* amorphous InGaZnO4 of low density (4.75 g/cm³), In atom (neighbours O at 2.09, 2.13, 2.20 and 2.36 Å; H at 2.02 Å; nearest metal Ga at 3.01 Å; 1.76 Å from the defect) with the most spin in its sphere at an O vacancy holding one H (charge 0; as H on metal; the missing O was bonded to 3 In; nearest metals In at 1.8 Å, In at 2.0 Å, In at 2.2 Å, Zn at 3.1 Å and Zn at 3.3 Å): r²SCAN (remark: not checked against measurements; a learned potential made the glass; it may ionize in a larger cell; this method's Ga and In couplings were 30 to 70% too small in two measured radicals; the isotropic part lacks core polarization; this form is never the stable one in HSE06) isotropic hyperfine constant A$_{iso}$ of ¹¹⁵In 2624 MHz, weakest principal hyperfine coupling to the indium-115 nucleus 2563 MHz, ¹¹⁵In A-tensor principal value (middle by absolute value) 2565 MHz, principal hyperfine parameter A$_{ii}$ of ¹¹⁵In (largest in magnitude) 2745 MHz